- glassy InGaZnO₄, O atom (bonded to 2 In and 1 Ga; 3.35 Å from the defect) at an O vacancy holding one H (charge -1; as H on metal; the missing O was bonded to 2 In, 1 Ga and 1 Zn; nearest metals In at 2.1 Å, Ga at 2.1 Å, Zn at 2.2 Å, In at 2.3 Å and Zn at 3.3 Å): r²SCAN (remark: not checked against measurements; a learned potential made the glass; it may ionize in a larger cell; metals trap two of the electrons, and in HSE06 such forms are almost never as stable as charge +1; without the cell's charged background, about 0.2 eV higher per unit of positive charge; with the core hole its sign may differ) initial-state O 1s binding-energy shift (relative to its element's mean in the defect-free film) -0.20 eV, initial-state O 1s binding-energy shift (relative to the same atom without the defect) -0.03 eV
- amorphous In-Ga-Zn oxide (In:Ga:Zn = 4:1:1), O atom (bonded to 3 In and 1 Zn; 3.34 Å from the defect) at an O vacancy holding one H (charge +1; as H on metal; the missing O was bonded to 3 In and 1 Ga; nearest metals In at 2.2 Å, In at 2.3 Å, Zn at 2.8 Å, In at 2.8 Å and Ga at 3.3 Å): r²SCAN (remark: not checked against measurements; a learned potential made the glass; without the cell's charged background, about 0.2 eV higher per unit of positive charge; with the core hole its sign may differ) initial-state O 1s binding-energy shift (relative to its element's mean in the defect-free film) -0.07 eV, initial-state O 1s binding-energy shift (relative to the same atom without the defect) 0.03 eV
- amorphous In-Ga-Zn oxide (In:Ga:Zn = 2:1:1), O atom (bonded to 4 In; 2.94 Å from the defect) at an O vacancy (charge 0; the missing O was bonded to 2 In and 2 Zn; nearest metals In at 1.3 Å, In at 1.8 Å, Zn at 2.3 Å, Zn at 2.7 Å and Ga at 3.5 Å): r²SCAN (remark: not checked against measurements; a learned potential made the glass; includes a lasting rearrangement of the glass; with the core hole its sign may differ) initial-state O 1s binding-energy shift (relative to its element's mean in the defect-free film) 0.06 eV, initial-state O 1s binding-energy shift (relative to the same atom without the defect) -0.01 eV